Computed values

Task: estimate the DFT-r2SCAN result for Rb2LiAsF6 [Fm-3m].
Answer: average volume per atom 15 Å³/atom

Task: estimate the GFN1-xTB (tight binding) result for ordered Ga₀.₅Al₀.₅As [#156].
Answer: average volume per atom 23 Å³/atom

Task: estimate the DFT-PBEsol result for BaSr2Zr3O9 [P4/mmm].
Answer: average volume per atom 14 Å³/atom

Q: What does DFT-r2SCAN give for TiGe₃N₄O₂ [#1]?
A: The average volume per atom is 15 Å³/atom.

Task: estimate the vdW-DF2 result for SrCu₂Al intermetallic [#166].
Answer: average volume per atom 23 Å³/atom

Q: What does DFT (LDA) give for ordered Sn₀.₅Ge₀.₅S₂ [#82] (remark: doubtful: it relaxed to a cell whose proportions differ from the given one's by over 8%)?
A: The average volume per atom is 24 Å³/atom.

Q: What does DFT-PBEsol give for Ta3Nb3As3Sb2P [C2] (-0.75% biaxial strain in the (001) plane)?
A: The average volume per atom is 18 Å³/atom.

Q: What does DFT-HSE06 give for PbB₂HfSe₆ [#148]?
A: The average volume per atom is 25 Å³/atom.